Mg27Cd8SnTe36 (space group Pm, No. 6), (11-1) face by r2SCAN meta-GGA (remark: may be polar) → surface energy per unit area 0.44 J/m²
HfReN3 (space group Cmcm, No. 63), (011) face by r2SCAN meta-GGA → surface energy per unit area 1.23 J/m²
KCr2O4 (space group P21/m), (001) surface by r2SCAN+U → surface energy per unit area 0.54 J/m²
Ti2TaO3 (space group P4/mmm, No. 123), (001) face by r2SCAN meta-GGA → surface energy per unit area 1.41 J/m²
Co3IrSi2P2 (space group P21, No. 4), (100) face, spin polarisation off by r2SCAN meta-GGA → surface energy per unit area 2.06 J/m²
AgIr(SO4)2 (space group C2/m, No. 12), (001) face by r2SCAN meta-GGA → surface energy per unit area 0.41 J/m²
Ni9As8 (space group Fm-3m, No. 225), (210) face, spin polarisation off by DFT (PBEsol) (remark: perhaps lowered by a distortion) → surface energy per unit area 1.06 J/m²
PtCu3 (space group Pm-3m, No. 221), (221) face by r2SCAN meta-GGA → surface energy per unit area 1.82 J/m²
KNdTe2 (space group R-3m, No. 166), (0001) face by r2SCAN meta-GGA → surface energy per unit area 0.39 J/m²
LiHf2ZrRu2Ir3Al2Si (space group Imm2, No. 44), (132) face by r2SCAN meta-GGA (remark: may be polar) → surface energy per unit area 2.13 J/m²
Zn2BeS3 (space group Cc, No. 9), (31-1) face by r2SCAN+rVV10 → surface energy per unit area 0.67 J/m²
LaSi2 (space group P6/mmm), (21-31) surface by r2SCAN+rVV10 → surface energy per unit area 0.97 J/m²
monoclinic calcium ferrate(IV), (100) face by r2SCAN meta-GGA → surface energy per unit area 1.05 J/m²
Cs2SrBr4 (space group Cmce), (010) surface by r2SCAN meta-GGA → surface energy per unit area 0.10 J/m²
Cs8(SH)4(SeH)3F (space group Pm), (110) surface by r2SCAN+rVV10 → surface energy per unit area 0.24 J/m²
Pd3B (space group P21/c, No. 14), (11-1) face by r2SCAN meta-GGA → surface energy per unit area 1.53 J/m²
Tl7Sc9O24 (space group P-1, No. 2), (-311) face by r2SCAN meta-GGA → surface energy per unit area 0.87 J/m²
Hf4Ge5Se5 (space group I4mm, No. 107), (001) face by r2SCAN+rVV10 → surface energy per unit area 0.19 J/m²
Hg3Zn3Se4S2 (space group Fdd2), (132) surface by r2SCAN+rVV10 → surface energy per unit area 0.45 J/m²
La5W2O12 (space group C2/m), (001) surface by r2SCAN+U+rVV10 (remark: may be polar) → surface energy per unit area 1.29 J/m²
ordered Sc0.1Al0.9N (space group P3m1, No. 156), (10-10) face by r2SCAN meta-GGA (remark: may be polar) → surface energy per unit area 2.44 J/m²
KNaAgSbS4 (space group I-4, No. 82), (001) face by r2SCAN+rVV10 → surface energy per unit area 0.42 J/m²
Fe3Pd5 (space group Cmmm), (111) surface by r2SCAN meta-GGA → surface energy per unit area 1.78 J/m²
Co2NbAl (space group I4/mmm, No. 139), (114) face by r2SCAN meta-GGA → surface energy per unit area 2.49 J/m²